First-principles data

B2GP-PLYP-D3(BJ)//ωB97X-D3(BJ) gives the gas-phase ion-pair formation e⁻ + ZnCl(iPr-amd) → ZnCl⁻ + iPr-amd⁺ (rearranged) + e⁻ (iPr-amd: N,N'-diisopropylacetamidinato) (remark: not checked against measurements) a thermodynamic threshold (T = 0 K) of 7.23 eV.

DD-PBE0 on HSE06 geometries gives a vacancy of P in zinc-blende GaP in F-43m (charge -2, spin 1/2, about C2 symmetry) (remark: this charge is never the stable one) a total spin-up minus spin-down population of the Ga atoms of 0.61 electrons and a total spin-up minus spin-down population of the P atoms of 0.39 electrons.

DLPNO-CCSD(T)/CBS//B3LYP-D4 plus ωB97M-V/SMD solvation predicts that Si–N bond cleavage in Si(OH)3-NH2 (silicon nitride cluster model) via acid hydrolysis with aqueous H3O⁺ (1 further explicit water, etchant at 1 mol/L, associative path) (remark: this method missed its lab check; the change with temperature is unreliable; with so few waters the separated reactants lie too high, so the etchant seems too reactive; ωB97M-V's Si-N barriers are far below those from measured etch rates) has a lg(k/s⁻¹) per bond from Eyring theory at 80 °C and c(etchant) = 1 mol/L of 7.2 and a lg(k/s⁻¹) per bond from Eyring theory at 160 °C and c(etchant) = 1 mol/L of 8.4.

rev-vdW-DF2 on r2SCAN+rVV10 geometries gives one Ar atom in low-density amorphous SiO2 (deepest energy well in a single cell, centered 3.52 Å from the closest atom of the undisturbed matrix, with a closest contact of 3.52 Å between Ar and O) (remark: not checked against measurements; the glass is a bond-switching model) an incorporation energy E_inc (free-gas reference, negative means bound) of -0.22 eV.

PBEsol + Kubo-Greenwood predicts that amorphous Ni2Si (melt-quenched, atoms at rest) (remark: the same calculation in r2SCAN missed its lab check on glasses; a learned potential made the glass) has a residual resistivity of 123 micro-ohm cm.

PBE0-D3(BJ)//ωB97X-D3(BJ) gives the process MnOBr(g) + e⁻ → MnBr(g) + O⁺(g) + 2e⁻ (remark: not checked against measurements) a thermodynamic threshold (T = 0 K) of 17.75 eV.

optB88-vdW//rev-vdW-DF2 gives HCl(ads) + O(ads) → OH(ads) + Cl(ads) on Al-terminated Al3Ti(110) (remark: the same calculation in rev-vdW-DF2 missed its lab check; a lower minimum lies just before the saddle; no saddle was found on the path; the top lies below the separated reactants or products) an energy of the highest point on the proposed path relative to the reactants adsorbed separately of -0.12 eV.

ωB97M-V/SMD//B3LYP-D4 with 12 explicit outer waters predicts that the aqueous equilibrium [Ru(H2O)6]³⁺ + CH3S⁻ ⇌ [Ru(CH3S)(H2O)5]²⁺ + H2O (ligand, in any protonation state: methanethiolate) (remark: this method missed its lab check; the method's mean absolute error on like measurements is 1.8 log units; a structure keeps a stray imaginary mode) has a log K for binding at 25 °C of 16.2 and a ΔG°_rxn(25 °C) of -92.7 kJ/mol.